* diamond cubic Si [Fd3̄m, No. 227], N–S complex (N_Si–S_Si), defect charge 0, electron spin 1/2, point symmetry close to C_3v: HSE06 (remark: the cell is far too small for this state; sensitive to the k-mesh) total nitrogen spin population 0.01 electrons, total sulfur spin population 0.03 electrons, total silicon spin population 0.96 electrons
* anatase (TiO₂), N–N complex (N_O–N_O), charge state -1, total spin 1/2, approximate point group C1: r2SCAN on HSE06 geometries (remark: this charge is never the stable one) total nitrogen spin population 0.86 electrons, total oxygen spin population 0.17 electrons, total titanium spin population -0.04 electrons
* α-quartz SiO₂, N–Na complex (N_O–Naᵢ), charge state +1, total spin 1/2, approximate point group C1: PBEsol on HSE06 geometries total nitrogen spin population 0.80 electrons, total sodium spin population 0.00 electrons, total oxygen spin population 0.19 electrons, total silicon spin population 0.01 electrons
* sinoite (Si₂N₂O), vanadium on the Si site, charge state 0, total spin 1/2, approximate point group C1: HSE06 total nitrogen spin population 0.00 electrons, total oxygen spin population 0.01 electrons, total silicon spin population 0.03 electrons, total vanadium spin population 0.96 electrons
* tetragonal ZrSiO₄ [I4₁/amd, No. 141], N–N complex (N_O–N_O), charge state -1, total spin 1/2, approximate point group C1: DD-PBE0 on HSE06 geometries (remark: this charge is never the stable one) total nitrogen spin population 0.91 electrons, total oxygen spin population 0.08 electrons, total silicon spin population 0.01 electrons, total zirconium spin population -0.01 electrons